First-principles data

the Si vacancy on Si-terminated C11b MoSi2(112), top atoms shifted to the lowest form found in the cut's own cell; r2SCAN + transition-state theory with r2SCAN vibrations (remark: this method missed its lab check on pure metals' adatoms; may depend on the cell's size; this form of the face wouldn't be stable in equilibrium; may not be converged with the cell's size); log10 of the surface mass-transport diffusivity δD in cm³/s at 100 °C (along [11-1], stoichiometric crystal) -34.9; log10 of the surface mass-transport diffusivity δD in cm³/s at 300 °C (along [11-1], stoichiometric crystal) -25.8; log10 of the surface mass-transport diffusivity δD in cm³/s at 400 °C (along [11-1], stoichiometric crystal) -23.3